Simulation summary

LDA run on Hf2Zr3SSe9 (space group Cm) (remark: doubtful: it includes the strain energy of another functional's geometry) finished: energy of formation = -1.43 eV per atom
r²SCAN run on TiTa2Si2C5 (space group P3m1), germanium atom occupying a carbon lattice site (next to 4 Si), site fraction 1/15 finished: lattice constant a = 3.315 Å, lattice constant c = 13.58 Å, mean distance from the doped site to its 4 nearest neighbours = 2.310 Å, change in volume per atom = 4.454 %
r²SCAN run on HgMg2Zn2SeTe4 (space group Cm) (remark: doubtful: it includes the strain energy of another functional's geometry) finished: energy of mixing from HgZn4SeTe4 and HgMg4SeTe4 in the R3m structure = 10.25 meV/atom
PET-OMAD-S (machine-learned potential) run on Mg3RhCu2 (space group P4/mmm) finished: bulk modulus = 83 GPa
r²SCAN run on AlGa3Zn3 (space group R-3) finished: density of states within about 0.4 eV of the Fermi level = 0.268 states/eV per atom
GGA-PBEsol run on Al4Ni3Co (space group Pmmm), tin atom occupying an aluminum lattice site (next to 4 Co and 4 Ni), site fraction 1/16 finished: density of states within about 0.4 eV of the Fermi level = 0.517 states/eV per atom, spin polarisation near the Fermi level = -0.81 %, net spin moment of the cell = 1.038 μB, largest spin moment on one atom = 0.253 μB
GGA-PBEsol run on rock-salt PbTe (space group Fm-3m), neutral lead antisite on the tellurium site, supercell of 32 atoms finished: computed gap between filled and empty levels = 0.000 eV
MS1 run on (0 0 1) Ni4YbAs2 surface (space group P4_2/mnm), d_slab = 9.2 Å finished: work function = 4.16 eV